## o-HfO2 (space group Pca2_1), defect pair of a Zr-for-Hf substitution and a Ti-for-Hf substitution, charge -2, spin 1, about C1 symmetry, nucleus: O with 1 Zr at 2.03 Å, 1 Hf at 2.04 Å and 1 Ti at 2.15 Å, 2.15 Å from the atom with the most spin
HSE06 hybrid DFT results
remark: the electron may be partly the host's own
smallest-magnitude principal value of the ¹⁷O hyperfine tensor: 3.27 MHz
principal component of A(¹⁷O) with the second-largest magnitude: 3.85 MHz
¹⁷O HFC principal value Aii (greatest in magnitude): 4.28 MHz
core contribution to the ¹⁷O Fermi contact term: -0.29 MHz